Compound & Symmetry & System & Functional & Remark & Result \\
\hline
rhombohedral LaAlO3 & No. 167 & nitrogen-for-oxygen substitution adjacent to a nitrogen-for-oxygen substitution & hybrid DFT (HSE06) & - & (+1/0) thermodynamic transition level above the valence band edge 2.48 eV; (+1/0) thermodynamic transition level below the conduction band edge 2.99 eV; (0/−2) thermodynamic transition level above the valence band edge 2.58 eV; (0/−2) thermodynamic transition level below the conduction band edge 2.88 eV \\
Ga4SiO8 & C2/m & Mn on Ga's site, site 4i at 0.46 0 0.28 & r2SCAN with HSE06 band edges & further charges may be stable & (+2/+1) thermodynamic transition level above the valence band edge 1.27 eV; (+2/+1) thermodynamic transition level below the conduction band edge 3.33 eV; (+1/0) thermodynamic transition level above the valence band edge 2.09 eV; (+1/0) thermodynamic transition level below the conduction band edge 2.51 eV \\
CaPdP2O7 & No. 74 & chlorine-for-oxygen substitution, Wyckoff 16j, x = 0.22, y = 0.14, z = 0.44 & r2SCAN with HSE06 band edges & - & (0/−1) thermodynamic transition level above the valence band edge 1.60 eV; (0/−1) thermodynamic transition level below the conduction band edge 0.77 eV \\
AgMgGaSe3 & No. 8 & vanadium-for-magnesium substitution & DD-RSH-CAM & - & (+1/0) thermodynamic transition level above the valence band edge 0.56 eV; (+1/0) thermodynamic transition level below the conduction band edge 1.30 eV \\
2H-MoS2 & No. 194 & niobium-for-molybdenum substitution adjacent to a hydrogen interstitial & DFT (r2SCAN) & at or just beyond a band edge in HSE06 & (0/−1) thermodynamic transition level above the valence band edge 1.11 eV \\
LiBaAs & No. 187 & interstitial lithium & DD-RSH-CAM & further charges may be stable & (+1/0) thermodynamic transition level above the valence band edge 1.00 eV; (+1/0) thermodynamic transition level below the conduction band edge 0.34 eV \\
CeHf3O8 & No. 1 & gadolinium-for-cerium substitution & r2SCAN with HSE06 band edges & 4f levels left out & (0/−1) thermodynamic transition level above the valence band edge 0.86 eV; (0/−1) thermodynamic transition level below the conduction band edge 2.80 eV \\
Ga4SnSb2Se & I-42m & Sn vacancy & hybrid DFT (HSE06) & - & (−1/−2) thermodynamic transition level above the valence band edge 0.45 eV; (−1/−2) thermodynamic transition level below the conduction band edge 0.22 eV \\
Si & - & substitutional gallium atom adjacent to a substitutional tin atom & DFT (r2SCAN) & - & (0/−1) thermodynamic transition level above the valence band edge 0.09 eV \\
BiAsSe3 & P21/m & Se vacancy, site 2e at 0.58 0.25 0.37 & hybrid DFT (HSE06) & further charges may be stable; By its imaginary polar vibration the perfect crystal would distort at 0 K, and these numbers are for the undistorted form & (+2/0) thermodynamic transition level above the valence band edge 0.55 eV; (+2/0) thermodynamic transition level below the conduction band edge 0.19 eV \\
Ag2CdSnSe3S & Cm & S vacancy & hybrid DFT (HSE06) & further charges may be stable & (+2/0) thermodynamic transition level above the valence band edge 0.18 eV; (+2/0) thermodynamic transition level below the conduction band edge 0.64 eV \\
KSi2P3 & No. 15 & chromium-for-silicon substitution, on the 8f position with (x, y, z) = (0.22, 0.44, 0.63) & DD-RSH-CAM & further charges may be stable & (+1/0) thermodynamic transition level above the valence band edge 0.35 eV; (+1/0) thermodynamic transition level below the conduction band edge 1.55 eV; (0/−1) thermodynamic transition level above the valence band edge 1.03 eV; (0/−1) thermodynamic transition level below the conduction band edge 0.87 eV \\
ordered AgInSe1.5S0.5 & No. 5 & chromium-for-indium substitution & DD-RSH-CAM & - & (0/−1) thermodynamic transition level above the valence band edge 0.93 eV; (0/−1) thermodynamic transition level below the conduction band edge 0.62 eV \\
K3Au3Sb2 & No. 166 & hydrogen interstitial & DD-RSH-CAM & further charges may be stable & (+1/−1) thermodynamic transition level above the valence band edge 1.16 eV; (+1/−1) thermodynamic transition level below the conduction band edge 0.41 eV \\
α-CuInSe2 & - & interstitial selenium & hybrid DFT (HSE06) & - & (+1/0) thermodynamic transition level above the valence band edge 0.06 eV; (+1/0) thermodynamic transition level below the conduction band edge 0.80 eV \\
amorphous Si3N4 & - & Ru on Si's site, mean over sites & hybrid DFT (HSE06) & this method failed its lab check in oxides; a learned potential made the glass & (+1/0) thermodynamic transition level above the valence band edge 0.66 eV; (+1/0) thermodynamic transition level below the conduction band edge 3.55 eV; (0/−1) thermodynamic transition level above the valence band edge 1.85 eV; (0/−1) thermodynamic transition level below the conduction band edge 2.36 eV; (−1/−2) thermodynamic transition level above the valence band edge 2.78 eV; (−1/−2) thermodynamic transition level below the conduction band edge 1.43 eV \\
ScWN3 & No. 161 & nitrogen-on-tungsten antisite defect & r2SCAN with HSE06 band edges & - & (+1/−1) thermodynamic transition level above the valence band edge 1.53 eV; (+1/−1) thermodynamic transition level below the conduction band edge 0.91 eV; (−1/−3) thermodynamic transition level above the valence band edge 2.08 eV; (−1/−3) thermodynamic transition level below the conduction band edge 0.36 eV \\
zircon-type YAsO4 & No. 141 & yttrium-on-arsenic antisite defect & r2SCAN with HSE06 band edges & - & (+4/+3) thermodynamic transition level above the valence band edge 0.09 eV \\
tetragonal scheelite BiVO4 & - & vanadium vacancy & r2SCAN with HSE06 band edges & - & (+3/+2) thermodynamic transition level above the valence band edge 0.10 eV; (+3/+2) thermodynamic transition level below the conduction band edge 3.19 eV; (+2/−1) thermodynamic transition level above the valence band edge 1.32 eV; (+2/−1) thermodynamic transition level below the conduction band edge 1.97 eV \\
Sb2Te3 & No. 12 & aluminum-for-antimony substitution, crystallographic site 4i, (x, y, z) = (0.24, 0, 0.68) & hybrid DFT (HSE06) & further charges may be stable & (0/−2) thermodynamic transition level above the valence band edge 0.16 eV; (0/−2) thermodynamic transition level below the conduction band edge 0.36 eV \\
CuNbO3 & No. 14 & interstitial copper & r2SCAN with HSE06 band edges & - & (+1/0) thermodynamic transition level above the valence band edge 1.81 eV \\
Ge2SiAs3 & No. 12 & carbon-for-arsenic substitution, crystallographic site 4i, (x, y, z) = (0.04, 0, 0.33) & hybrid DFT (HSE06) & - & (0/−1) thermodynamic transition level above the valence band edge 0.04 eV; (0/−1) thermodynamic transition level below the conduction band edge 1.06 eV \\
amorphous HfSiO4 & - & nickel-for-silicon substitution, average over sites & DFT (r2SCAN) & the same calculation in HSE06 failed its lab check; a learned potential made the glass & (0/−1) thermodynamic transition level above the valence band edge 0.80 eV; (−1/−2) thermodynamic transition level above the valence band edge 2.31 eV; (−2/−3) thermodynamic transition level above the valence band edge 4.42 eV \\
BeTe & F-43m & I on Te's site & r2SCAN with HSE06 band edges & further charges may be stable & (+1/−1) thermodynamic transition level above the valence band edge 2.60 eV; (+1/−1) thermodynamic transition level below the conduction band edge 0.09 eV \\
T-YTaO4 & No. 88 & tungsten-for-tantalum substitution & r2SCAN with HSE06 band edges & - & (+1/0) thermodynamic transition level above the valence band edge 4.24 eV; (+1/0) thermodynamic transition level below the conduction band edge 1.82 eV; (0/−1) thermodynamic transition level above the valence band edge 4.90 eV; (0/−1) thermodynamic transition level below the conduction band edge 1.16 eV \\
CsTaB2O6 & No. 31 & tungsten-for-tantalum substitution & r2SCAN with HSE06 band edges & - & (+1/0) thermodynamic transition level above the valence band edge 4.03 eV; (+1/0) thermodynamic transition level below the conduction band edge 0.91 eV; (0/−1) thermodynamic transition level above the valence band edge 4.30 eV; (0/−1) thermodynamic transition level below the conduction band edge 0.63 eV \\
CaB4S7 & No. 31 & interstitial boron & hybrid DFT (HSE06) & further charges may be stable & (−1/−3) thermodynamic transition level above the valence band edge 3.10 eV; (−1/−3) thermodynamic transition level below the conduction band edge 0.68 eV \\
Y4Hf3O12 & P-1 & Nb on Hf's site, site 2i at 0.49 0.99 0.75 & r2SCAN with HSE06 band edges & - & (+1/0) thermodynamic transition level above the valence band edge 4.21 eV; (+1/0) thermodynamic transition level below the conduction band edge 1.91 eV; (0/−1) thermodynamic transition level above the valence band edge 5.00 eV; (0/−1) thermodynamic transition level below the conduction band edge 1.12 eV; (−1/−2) thermodynamic transition level above the valence band edge 5.34 eV; (−1/−2) thermodynamic transition level below the conduction band edge 0.77 eV \\
AgCu2AsS4 & I-42m & Si on As's site & hybrid DFT (HSE06) & - & (0/−1) thermodynamic transition level above the valence band edge 0.04 eV; (0/−1) thermodynamic transition level below the conduction band edge 1.16 eV \\
CsNaTiO3 & No. 63 & aluminum-for-titanium substitution & r2SCAN with HSE06 band edges & - & (+1/0) thermodynamic transition level above the valence band edge 0.85 eV \\
Tl2HfSe3 & No. 11 & hafnium vacancy & hybrid DFT (HSE06) & further charges may be stable & (0/−4) thermodynamic transition level above the valence band edge 0.22 eV; (0/−4) thermodynamic transition level below the conduction band edge 0.80 eV \\
Ba2Hf3O8 & No. 12 & niobium-for-hafnium substitution, site multiplicity 4, Wyckoff letter h, frac. coords 0 0.26 0.5 & r2SCAN with HSE06 band edges & - & (+1/0) thermodynamic transition level above the valence band edge 4.04 eV; (+1/0) thermodynamic transition level below the conduction band edge 1.66 eV; (0/−1) thermodynamic transition level above the valence band edge 4.78 eV; (0/−1) thermodynamic transition level below the conduction band edge 0.92 eV; (−1/−2) thermodynamic transition level above the valence band edge 5.38 eV; (−1/−2) thermodynamic transition level below the conduction band edge 0.33 eV \\